DFT results

| compound | symmetry | theory | longest distance from Fe to its first shell of neighbours [Å] |
|---|---|---|---|
| Pt3Pd2Co4Fe | No. 25 | DFT (PBEsol) | 2.711 |